First-principles data

| Crystal | Space group | Case | Functional | Remark | Result |
|---|---|---|---|---|---|
| Sb6Se4Te5 | No. 12 | - | MACE-MPA-0+D3(BJ) (machine-learned potential) | - | Voigt–Reuss–Hill shear modulus 15.14 GPa; Hill Young's modulus EH 39.30 GPa; Poisson's ratio (Voigt–Reuss–Hill average) 0.298 |
| Ca3ZnMnO6 | No. 167 | copper on the zinc site (CuZn), site fraction 1/4 | GAM | not the ground state | net magnetic moment of the simulation cell (spin only) 13 μB; largest single-site spin moment (m_max) 2.962 μB |
| Li2BeSiSe4 | No. 82 | zinc on the lithium site (ZnLi) (site 1 of 2), doped with 25% zinc | mBJ | - | calculated largest eigenvalue gap in the neighborhood of the Fermi level 3.061 eV; calculated highest occupied to lowest unoccupied eigenvalue gap 0.000 eV |
| Ni2Cu2Al3 | R3m | Pd substituting for Ni (site 2 of 2), 12.5% Pd | LDA | - | density of states within about 0.4 eV of the Fermi energy 0.532 states/eV per atom |
| Ca3Pd8Au | No. 160 | copper on the gold site (CuAu), site fraction 1/4 | r²SCAN | - | substitution energy E_sub 0.87 eV |
| LaZrNi4Ga2 | No. 187 | iron on the nickel site (FeNi) (10-fold site), doped with 6.25% iron | HSE06 | - | density of states within about 0.4 eV of the Fermi energy 0.483 states/eV per atom |
| Hf2TiRh2NiAl3 | No. 38 | lead on the aluminum site (PbAl) (10-fold site), site fraction 1/9 | PBEsol | - | density of states within about 0.4 eV of the Fermi energy 0.484 states/eV per atom |
| Hg2SiS4 | I-4 | Ga substituting for Hg (site 2 of 2), 1 in 10 | r²SCAN | - | lattice parameter a 5.549 angstrom; c-axis length 10.58 angstrom; average distance from the dopant site to its 4 nearest neighbors 2.315 angstrom; change in cell volume per atom -0.202 % |